r2SCAN gives Pb2SeSnTe2 (Cm) a minimum first-shell distance around Se of 2.944 Å and a d_max from Se to its first coordination shell of 3.417 Å.